Simulation summary

Within PET-OMAD-S (machine-learned potential), GaB2As2Sb [Imm2] is found to have a shear modulus (Hill average) of 55.37 GPa, a Young's modulus (Hill average) of 139.1 GPa, a Poisson's ratio (Hill average) of 0.256, a Vickers hardness (empirical estimate) of 8.361 GPa, a longitudinal speed of sound in a polycrystal of 5.426 km/s and a transverse speed of sound in a polycrystal of 3.107 km/s.

CdHgZnSe₃ [Cm] was studied in Stillinger-Weber (force field), where its shear modulus (Hill average) equals 25.30 GPa, its Young's modulus (Hill average) equals 66.04 GPa, its Poisson's ratio (Hill average) equals 0.305, its longitudinal speed of sound in a polycrystal equals 3.716 km/s, its transverse speed of sound in a polycrystal equals 1.969 km/s and its elastic Debye temperature equals 220.9 K.

Within PET-MAD-S 1.6+D3(BJ) (machine-learned potential), BeZnSnSiAs4 [I-4] is found to have a shear modulus (Hill average) of 43.80 GPa, a Young's modulus (Hill average) of 108.5 GPa, an elastic constant C11 of 107.3 GPa, an elastic constant C12 of 48.93 GPa, an elastic constant C13 of 49.44 GPa and an elastic constant C33 of 112.7 GPa.

BiCuO2 [P63/mmc] was studied in LDA, where its shear modulus (Hill average) equals 18.23 GPa, its Young's modulus (Hill average) equals 51.98 GPa, its elastic constant C11 equals 144.2 GPa, its elastic constant C12 equals 78.49 GPa and its elastic constant C13 equals 106.8 GPa.